In the lab, bulk HfO2 (phase not stated) shows a smallest direct gap of 5.9 eV.
Task: estimate the MS1 result for the HfO<sub>2</sub>(100) surface (space group #31) (t<sub>film</sub> = 6.8 Å).
Answer: calculated direct gap E<sub>g</sub>,dir 4.026 eV

Task: estimate the hybrid DFT (HSE06) result for the (100) surface of Pb2SnSSe2 (space group Imm2) (6.3 Å film).
Answer: calculated direct gap E<sub>g</sub>,dir 0.687 eV

Q: What does hybrid DFT (HSE06) give for the (11-20) surface of BaMoSbO6 (space group P312) (10.8 Å film) (remark: doubtful: the cells may differ in a second way, such as a distortion that only some of them made, so their differences needn't come from the stated change)?
A: The calculated direct gap E<sub>g</sub>,dir is 2.870 eV.

Measurements on In2S3 (β, I41/amd) find a smallest direct gap of 2.03 eV (300 K, optical).
Q: What does DFT (r2SCAN) give for In2S3 (space group Fddd)?
A: The calculated direct gap E<sub>g</sub>,dir is 1.465 eV.

Q: What does hybrid DFT (HSE06) give for BaPb2F5I (space group P4/nmm)?
A: The calculated direct gap E<sub>g</sub>,dir is 4.158 eV.

Q: What does rSCAN give for the (001) surface of Ca3TaN3 (space group Cmcm) (12.7 Å film)?
A: The calculated direct gap E<sub>g</sub>,dir is 0.517 eV.

Task: estimate the vdW-DF-C09 result for the (010) surface of RbAu2AsS4 (space group I222) (11.8 Å film).
Answer: calculated direct gap E<sub>g</sub>,dir 1.805 eV

Q: What does r2SCAN+rVV10 give for a sheet of Mo2STe3 (space group Pmn21) (2 layers)?
A: The calculated direct gap E<sub>g</sub>,dir is 0.804 eV.

Task: estimate the hybrid DFT (HSE06) result for CaBe<sub>2</sub>N<sub>2</sub> (space group #140).
Answer: calculated direct gap E<sub>g</sub>,dir 3.778 eV

Task: estimate the r2SCAN+D3(BJ)-ATM result for the GaAl<sub>2</sub>AsSb<sub>2</sub>(100) surface (space group #119) (t<sub>film</sub> = 8.5 Å).
Answer: calculated direct gap E<sub>g</sub>,dir 1.179 eV

Q: What does HISS give for the ordered Ga<sub>0.4</sub>Al<sub>0.6</sub>P<sub>0.2</sub>As<sub>0.8</sub>(11-20) surface (space group #160) (t<sub>film</sub> = 8.0 Å)?
A: The calculated direct gap E<sub>g</sub>,dir is 2.436 eV.

Q: What does DFT-PBEsol give for the (010) surface of Sr2ScSbO6 (space group P21/c) (11.4 Å film)?
A: The calculated direct gap E<sub>g</sub>,dir is 2.287 eV.

Q: What does DFT (LDA) give for orthorhombic YInO<sub>3</sub>?
A: The calculated direct gap E<sub>g</sub>,dir is 2.676 eV.

Q: What does hybrid DFT (HSE06) give for Ca2MgO3 (space group Immm)?
A: The calculated direct gap E<sub>g</sub>,dir is 5.853 eV.

Q: What does hybrid DFT (HSE06) give for HgZnTe2 (space group Pmn21)?
A: The calculated direct gap E<sub>g</sub>,dir is 0.858 eV.

Q: What does HSE12s give for MgGaAs (space group #5)?
A: The calculated direct gap E<sub>g</sub>,dir is 0.764 eV.